| formula | space group | system | theory | remark | result |
|---|---|---|---|---|---|
| TaNb3S8 | Immm | - | r2SCAN meta-GGA | - | formation energy -1.08 eV atom⁻¹ |
| MgCdZn4S6 | P3m1 | neutral S vacancy defect (VS) (site 3 of 6), pure-element reservoirs, 36-atom supercell | HSE06 hybrid DFT | - | formation energy 4.07 eV |
| IrPt | - | thin (001)-oriented layer, film thickness ~8 Å | DFT (PBEsol) | - | a 3.869 Å; length of lattice vector b 3.869 Å; mean nearest-neighbour distance 2.664 Å; out-of-plane distance between the outermost atoms 5.804 Å |
| ScTaCo2Bi2 | Pmn21 | - | DFT (PBEsol) | - | lowest q = 0 optical phonon frequency ν_opt (minus sign if imaginary) 72.44 1/cm |
| Sc7Cl12 | R-3 | - | HSEsol | - | N(E) within ~0.4 eV of EF 0.463 states/eV per atom |
| Pb3Sn2Se5 | R-3m | (11-20) surface, 6.4 Å film | DFT-LDA | doubtful: it includes the strain energy of another functional's geometry | surface energy γ 0.63 J/m^2 |
| CaSnAs2O8 | C2/m | neutral As vacancy defect (VAs), pure-element reservoirs, 48-atom supercell | r2SCAN+rVV10 | doubtful: it includes the strain energy of another functional's geometry | formation energy 8.63 eV |
| Sc3BiS6 | P21/m | - | r2SCAN meta-GGA | - | formation energy -1.74 eV atom⁻¹ |
| LiBa3Nb2O9 | P-3m1 | neutral Li-on-Nb antisite, 30-atom cell | r2SCAN+D3(BJ)-ATM | - | N(E) within ~0.4 eV of EF 0.878 states/eV per atom |
| RuWO5 | Pmma | - | r2SCAN+rVV10 | - | N(E) within ~0.4 eV of EF 0.186 states/eV per atom |
| BaMgAgGe2(100) slab | I-4m2 | 6.8-Å-thick slab | HISS+SOC | - | calculated Eg 0.00 eV |
| HfSHBr | - | two-dimensional crystal | TASK | doubtful | ionization potential 7.07 eV |